Calculated properties

Calculations on the (110) surface plane of α-SnS (7.6-Å-thick slab) with GGA-PBE yield a calculated band gap of 1.10 eV. Experiment gives bulk SnS (Pnma) a band gap of 1.1 eV.